First-principles data

At the rev-vdW-DF2 level, SiHF2 adsorbed on Si/Ti-terminated C54-TiSi2(131) (axes a < b < c) shows a net Bader charge on the adsorbate of -0.52 e, a work function change on adsorption (one adsorbate per 1.11 nm²) of 0.57 eV and a highest harmonic wavenumber of the adsorbate of 1346 cm-1.
According to rev-vdW-DF2, Ru(PhEt)(chd) adsorbed on Ru(0001) precovered with 3.8 NH per nm² (1.59 nm² cell, PhEt: ethylbenzene, chd: 1,3-cyclohexadiene) has a net Bader charge on the adsorbate of -0.19 e, a work function change on adsorption of -0.63 eV and a highest harmonic wavenumber of the adsorbate of 3105 cm-1.
At the rev-vdW-DF2 level, HBr on Br-precovered Mo(110) (6.2 Br/nm²) (lateral cell area: 1.12 nm²) shows a net Bader charge on the adsorbate of -0.03 e, a work function change on adsorption of -0.10 eV and a highest harmonic wavenumber of the adsorbate of 1886 cm-1.
According to r2SCAN+rVV10, atomic F adsorbed on α-cristobalite SiO2(101) with 4.9 Cl per nm² (surface coverage 0.61 /nm²) (remark: at best metastable, as a reacted form is lower in r2SCAN+rVV10) has a net Bader charge on the adsorbate of -0.36 e, a vacuum level shift on adsorption of 0.06 eV and a magnitude of the adsorbate's Hirshfeld spin moment of 0.61 μB.
According to rev-vdW-DF2, adsorbed Ta(NH3)F5 on ε-TaN(10-11) (N termination) (remark: some starts fell apart, so it may be short-lived) has a net Bader charge on the adsorbate of -0.83 e, a work function change on adsorption (one adsorbate per 1.12 nm²) of 0.17 eV and a highest harmonic wavenumber of the adsorbate of 3461 cm-1.
At the rev-vdW-DF2 level, CH2 on CH-precovered Ir(111) (7.8 CH/nm²) (lateral cell area: 1.03 nm²) shows a net Bader charge on the adsorbate of -0.20 e, a work function change on adsorption of -0.10 eV and a highest harmonic wavenumber of the adsorbate of 3018 cm-1.
According to r2SCAN+rVV10, adsorption system of PCl3 on hydroxylated TiO2(001) (anatase), 4.7 terminal OH nm^-2 (associative (non-dissociative) adsorption at 0.78 nm⁻²) (remark: the real surface's reconstruction is left out) has a net Bader charge on the adsorbate of 0.02 e and a vacuum level shift on adsorption of 0.06 eV.
At the r2SCAN+rVV10 level, atomic H adsorbed on Si(111), with one OH on each top Si atom (surface coverage 0.87 /nm²) (remark: an idealized termination; a bond of the surface opens) shows a net Bader charge on the adsorbate of -0.69 e, a vacuum level shift on adsorption of 0.20 eV and a magnitude of the adsorbate's Hirshfeld spin moment of 0.03 μB.
At the rev-vdW-DF2 level, Hf(cyclo[CCHCHCHCH]) adsorbed on Si-terminated HfSi(210) (axes b < c < a) shows a net Bader charge on the adsorbate of -0.49 e, a work function change on adsorption (one adsorbate per 1.07 nm²) of -0.82 eV and a highest harmonic wavenumber of the adsorbate of 3132 cm-1.
At the r2SCAN+rVV10 level, COS adsorbed on bare NiSi(010), in the setting Pnma, whose b is the shortest axis (coverage 0.89 per nm², intact) (remark: the thin slab distorts; the surface is metastable, as it has a lower form) shows a net Bader charge on the adsorbate of -1.73 e and a work function change on adsorption of 0.05 eV.
At the r2SCAN+rVV10 level, the β-Si3N4(0001) surface bearing 6.0 NH2 and 6.0 NH per nm², with adsorbed SiH2I2 (associative (non-dissociative) adsorption at 0.67 nm⁻²) shows a net Bader charge on the adsorbate of -0.04 e and a vacuum level shift on adsorption of 1.62 eV.
At the r2SCAN+rVV10 level, MeCN adsorbed on hydroxylated α-Al2O3(0001), with 15.3 bridging OH per nm² (associative (non-dissociative) adsorption at 0.73 nm⁻²) shows a net Bader charge on the adsorbate of 0.00 e and a vacuum level shift on adsorption of -0.07 eV.
According to r2SCAN+rVV10, CO adsorbed on TiN(111) with O occupying all sites of the next N layer (associative (non-dissociative) adsorption at 1.08 nm⁻²) (remark: an idealized termination) has a net Bader charge on the adsorbate of 0.00 e and a work function change on adsorption of 0.00 eV.
At the rev-vdW-DF2 level, adsorbed SiClOH on the Mo–Si-terminated t-MoSi2(110) surface (t = tetragonal) shows a net Bader charge on the adsorbate of -0.10 e, a work function change on adsorption (one adsorbate per 1.25 nm²) of -0.12 eV and a highest harmonic wavenumber of the adsorbate of 3691 cm-1.
According to r2SCAN+rVV10, tricarbonyl(2,3-dimethylbutadiene)ruthenium adsorbed on bare RuO2(110) (associative (non-dissociative) adsorption at 0.85 nm⁻²) (remark: the slab's magnetism is unchecked; the slab's magnetism is probably much exaggerated) has a net Bader charge on the adsorbate of 1.27 e, a work function change on adsorption of -1.57 eV and a magnitude of the adsorbate's Hirshfeld spin moment of 0.05 μB.
According to r2SCAN+rVV10, O adatom on clean Cu(111) (surface coverage 1.14 /nm²) has a net Bader charge on the adsorbate of -1.00 e, a work function change on adsorption of 0.22 eV and a magnitude of the adsorbate's Hirshfeld spin moment of 0.00 μB.
According to rev-vdW-DF2, Mo/N-terminated β-Mo2N(001) with adsorbed Mo(NH3)F4 has a net Bader charge on the adsorbate of -1.17 e, a work function change on adsorption (one adsorbate per 1.08 nm²) of -1.08 eV and a highest harmonic wavenumber of the adsorbate of 3469 cm-1.
According to rev-vdW-DF2, CHCHCHCHC adsorbed on the Al/Ni termination of NiAl(110) has a net Bader charge on the adsorbate of -1.87 e, a work function change on adsorption (one adsorbate per 0.94 nm²) of -0.63 eV and a highest harmonic wavenumber of the adsorbate of 3075 cm-1.
According to r2SCAN+rVV10, HNEtMe adsorbed on hydroxylated monoclinic HfO2(-111), with 2.3 terminal OH and 2.3 bridging OH per nm² (associative (non-dissociative) adsorption at 0.76 nm⁻²) has a net Bader charge on the adsorbate of 0.05 e and a vacuum level shift on adsorption of -0.44 eV.
According to rev-vdW-DF2, SiF2I adsorbate on PtSi(011) with Si termination, indexed with axes b < a < c has a net Bader charge on the adsorbate of -0.17 e, a work function change on adsorption (one adsorbate per 1.58 nm²) of 0.11 eV and a highest harmonic wavenumber of the adsorbate of 885 cm-1.
At the r2SCAN+rVV10 level, H2O/AlN(10-10)-(OH,H) with one OH on every top Al and one H on every top N (associative (non-dissociative) adsorption at 1.08 nm⁻²) (remark: the surface is metastable, as it has a lower form) shows a net Bader charge on the adsorbate of -0.02 e and a vacuum level shift on adsorption of -0.21 eV.
At the rev-vdW-DF2 level, HCO on CHC-precovered Rh(111) (4.0 CHC/nm²) (lateral cell area: 1.01 nm²) (remark: the surface itself rearranges; the layer rearranges into a lower form than its reference) shows a net Bader charge on the adsorbate of -0.39 e, a work function change on adsorption of 0.03 eV and a highest harmonic wavenumber of the adsorbate of 2866 cm-1.